We ran HSE on MoCu₃S₄ [Imm2] and found that its magnetic moment is 0.12 μB/atom. When RaPtCl₆ [R3̄m] (+1.5% isotropic strain within the (0001) plane) is calculated with SG4, the calculated Eg^dir is 1.706 eV. We ran HSEsol on Au4Ag3 [Immm] and found that its DOS within ~0.2 eV of EF is 0.206 states/eV per atom. When CuF₃ (copper(III) fluoride) [C2/m] (+3% shear, axes [010] and [001]) is calculated with r2SCAN+D3(BJ), the mean nearest-neighbour distance is 1.901 Å, the shortest F–neighbor distance in the first coordination shell is 1.900 Å and the distance from fluorine to the furthest atom in its first coordination sphere is 1.903 Å. When C₁₀H₆B₂F₄N₄ [C2/m] is calculated with HSE06+D3, the calculated bandgap is 4.94 eV. When Li₃UO₄ [I4/mmm] is calculated with GGA-PBEsol, the magnetic moment is 0.12 μB/atom. When Cu₂ZnSiTe₃S [Pc] is calculated with HSE, the density ρ is 5.365 g/cm³, the mean nearest-neighbour distance is 2.377 Å, the lattice constant a is 6.805 Å, the b-axis lattice constant is 7.128 Å, the c-axis length is 10.53 Å and the interaxial angle β in the conventional cell is 129.6 deg. When Pt₆ZnSb [P4/mmm] (+1.2% isotropic strain within the (001) plane) is calculated with r²SCAN, the lattice constant a is 4.015 Å, the c-axis length is 7.839 Å, the density ρ is 17.84 g/cm³, the mean nearest-neighbour distance is 2.776 Å, the shortest Zn–neighbor distance in the first coordination shell is 2.754 Å and the distance from zinc to the furthest atom in its first coordination sphere is 2.839 Å. We ran r2SCAN0 on PbTiGeO₅ [C2/c] and found that its threshold energy for strong absorption (10 per micrometer) is 4.744 eV, its reflectivity at 589 nm is 13.28 %, its refractive index n (λ = 589 nm) is 2.147, its optical extinction coefficient at a wavelength of 589 nm is 0.000, its refractive index n (λ = 193 nm) is 2.569 and its optical extinction coefficient at a wavelength of 193 nm is 1.022. We ran PET-OMat-S (machine-learned potential) on ZrAgSi₂ [P4/nmm] (remark: without LO-TO splitting) and found that its top zone-centre optical mode is 312 cm⁻¹. When RePd6Au2 [C2/m] (-0.5% biaxial strain in the (010) plane) is calculated with PET-OMat-S (machine-learned potential), the mean atomic volume is 15.6 Å3/atom. When SrCaFeGeO₆ [F4̄3m] is calculated with HSE, the magnetic moment is 0.40 μB/atom. When HfCo₂NiSi₅ [P3m1] is calculated with r2SCAN+rVV10 (remark: doubtful: it includes the strain energy of another functional's geometry), the E_form is -0.45 eV per atom. We ran PET-MAD-S 1.6 (machine-learned potential) on Sr₆SnSiNF [F4̄3m] and found that its E_form is -1.23 eV per atom. We ran DD-PBE0 on Ca₂ScNbO₆ [Fm3̄m] and found that its calculated Eg^dir is 4.618 eV. We ran HSE06+BSE on Cs3MoO3H3 [R3] (-1% uniaxial strain along [1-100]) and found that its binding energy E_bind of the lowest momentum-direct exciton is 1.801 eV and its photon energy of the first optically allowed exciton resonance is 2.781 eV.